Calculations on the Se–Mo pair (neutral atoms, isolated) (zero of energy at infinitely separated atoms, lowest electronic state obtained) with scalar-relativistic Hartree-Fock (remark: not checked against measurements) yield a potential energy of interaction with the atoms 1.3 Å apart of 51.14 eV, a potential energy of interaction with the atoms 1.4 Å apart of 33.32 eV, a potential energy of interaction with the atoms 1.5 Å apart of 21.55 eV, a potential energy of interaction with the atoms 1.6 Å apart of 13.68 eV, a potential energy of interaction with the atoms 1.8 Å apart of 4.861 eV and a potential energy of interaction with the atoms 2 Å apart of 1.071 eV.

Calculations on B-doped wurtzite AlN (16.7% of cations replaced), dopants in full columns along [0001] (Al40B8N48 periodic cell, no epitaxial constraint, relaxed lattice) with r2SCAN+rVV10 yield a CN_eff(Al) of 4.0, a mean bond length around Al of 1.879 Å, a CN_eff(B) of 3.9, a mean bond length around B of 1.640 Å, a CN_eff(N) of 3.6 and a mean bond length around N of 1.811 Å.

With r²SCAN, we obtain for an interstitial palladium atom in bixbyite In2O3 a QTAIM charge of the Pd atom with the defect in the +4 charge state of 1.27 e, a QTAIM charge of the Pd atom with the defect in the +3 charge state of 1.02 e, a QTAIM charge of the Pd atom with the defect in the +2 charge state of 0.81 e, a QTAIM charge of the Pd atom with the defect in the +1 charge state of 0.46 e and a QTAIM charge of the Pd atom with the defect in the 0 charge state of 0.14 e.

Calculations on gaseous AlCl(OCH2CF3) (name: chloro(2,2,2-trifluoroethoxo)aluminium) with ωB97M-V//ωB97X-D3(BJ) (remark: not checked against measurements) yield an adiabatic electron affinity (AEA) of 2.45 eV.

Calculations on a C atom (bonded to 3 H and Al) of intact adsorbed AlMe3 on distorted form of the adsorbate-free c-TaN(100) surface (areal coverage of 0.65 per square nanometer) with RPBE ΔSCF on r2SCAN+rVV10 geometries (remark: not checked against measurements; the thin slab distorts; the surface is metastable, as it has a lower form; the slab is probably too thin, so it may be 0.4 eV off) yield a C 1s CLS (reference: C bonded to 3 H and Al in TMAl gas, WF of the adsorbate-free surface added) of -1.99 eV.

With r2SCAN-D4//PBE0-D3(BJ), we obtain for the gas-phase reaction [In(tBu)3]2 → 2 In(tBu)3 (remark: the dimer is a loose pair) a 298 K dissociation enthalpy of 39.3 kJ/mol.

Calculations on CrB-type VB with r2SCAN + SOC (remark: not checked against measurements) yield a ballistic conductance per unit area across the (001) plane of 0.602 ×10¹⁵ S/m², a ballistic conductance per unit area across the (100) plane of 0.469 ×10¹⁵ S/m², a ballistic conductance per unit area across the (010) plane of 0.597 ×10¹⁵ S/m², a ballistic conductance per unit area across the (110) plane of 0.488 ×10¹⁵ S/m², a ballistic conductance per unit area across the (101) plane of 0.533 ×10¹⁵ S/m² and a ballistic conductance per unit area across the (011) plane of 0.602 ×10¹⁵ S/m².

Calculations on gaseous B(GeH3)Cl2 (name: dichloro(germyl)borane) with ωB97M-V without VV10//ωB97X-D3(BJ) (remark: not checked against measurements) yield an orientationally averaged static electronic polarizability of 11.3 Å^3.

Calculations on In at the Σ11 (113)[1-10] symmetric tilt grain boundary in fcc Cu (substituting on the most compressed Cu site, one solute atom per 0.85 nm²) with r²SCAN (remark: this method missed its lab check) yield a solute segregation energy, referenced to a substitutional site in bulk Cu (negative values favour segregation) of 0.01 eV.

Calculations on the gas-phase reaction InH2(NEt2) → InH + HNEt2 with transition-state theory on PBE0-D3(BJ) (remark: not checked against measurements) yield a decadic logarithm of k∞ in s⁻¹ at a temperature of 200 °C of -7.0, a decadic logarithm of k∞ in s⁻¹ at a temperature of 300 °C of -3.5 and a decadic logarithm of k∞ in s⁻¹ at a temperature of 400 °C of -1.0.

With CCSD(T)//ωB97X-D3(BJ), we obtain for the gas-phase dissociative ionization e⁻ + SbH2Me → SbH2 + CH3⁺ + 2 e⁻ (remark: not checked against measurements) a 0 K thermochemical threshold energy of 12.16 eV.

Calculations on a gain peak (mostly the antisymmetric C-H stretch of CH3 bonded to C) in the infrared difference spectrum (after less before, reacting groups only, field normal to the surface, 20 cm-1 line width) of the step O-H* + Hf(NEtMe)4 → O-Hf(NEtMe)3* + HNEtMe on α-cristobalite SiO2(101) surface with 4.9 single silanol groups per nm² (simulation cell of 1.6 nm²) with r2SCAN+rVV10 (remark: such values missed their lab check in r2SCAN+rVV10; the product may have lower forms) yield a harmonic frequency of 3092 cm⁻¹.